[GGA-PBEsol] In5Ga2As7 (R3m): C44 = 25.23 GPa, Poisson's ratio (Hill) = 0.290, estimated Vickers hardness (empirical correlation) = 4.290 GPa, polycrystalline longitudinal sound velocity = 4.173 km/s, speed of sound (shear waves, polycrystal) = 2.270 km/s, Debye temperature (elastic) = 252.5 K
[MACE-MPA-0 (machine-learned potential)] NaLiGe2Cl6 (R3): C44 = 1.54 GPa, Poisson's ratio (Hill) = 0.328, polycrystalline longitudinal sound velocity = 2.197 km/s, speed of sound (shear waves, polycrystal) = 1.112 km/s, Debye temperature (elastic) = 121.2 K